a-InGaZnO4, Ga atom (bonded to 4 O; 3.85 Å from the defect) at an O vacancy holding two H (charge +2; as one H on metal and a hydroxyl; the missing O was bonded to 1 In, 1 Ga and 1 Zn; nearest metals Zn at 1.9 Å, Ga at 2.0 Å, In at 2.5 Å, Ga at 2.7 Å and Ga at 3.1 Å) by HSE06 on r2SCAN geometries (remark: such values missed their lab check; a learned potential made the glass) => ⁷¹Ga NMR quadrupolar coupling parameter C_Q 29.2 MHz